formula  space group  method  calculated band gap [eV]
triclinic MnPSe4  P-1  HSEsol  0.00